Compound, Symmetry, Theory, Mean interband ε2 from 800 to 2500 nm
hexagonal SrPd2Al9 intermetallic, P6/mmm, r2SCAN meta-GGA, 34
Y3Cu2Si4, C2/m, r2SCAN meta-GGA, 23
tetragonal NiIr3 intermetallic, I4/mmm, r2SCAN meta-GGA, 81
Ti3FePd2Al3, P-62m, r2SCAN meta-GGA, 33
hexagonal hafnium chromium silicide (HfCrSi), P-62m, r2SCAN meta-GGA, 27
orthorhombic strontium copper silicide (Sr2CuSi3), Fmmm, r2SCAN meta-GGA, 13
monoclinic potassium copper scandium selenide (KCuScSe3), P21/m, r²SCAN+rVV10, 4.9
tetragonal YPd12Bi3 intermetallic, P4/mmm, r2SCAN meta-GGA, 41
tetragonal SrZn3Al4 intermetallic, P4/mmm, r2SCAN meta-GGA, 29
tetragonal Ti2Co2Au intermetallic, P4/mbm, r2SCAN meta-GGA, 43
tetragonal yttrium titanium gallium nitride (Y2TiGaN), P4/mmm, r2SCAN meta-GGA, 20
tetragonal tantalum nickel germanide (Ta2Ni9Ge), P4/mmm, r2SCAN meta-GGA, 42